At the AM05 level, BiCd<sub>2</sub>Ba<sub>4</sub>AsSb<sub>2</sub> [#6] (remark: doubtful: it includes the strain energy of another functional's geometry) shows a formation energy of -0.80 eV per atom.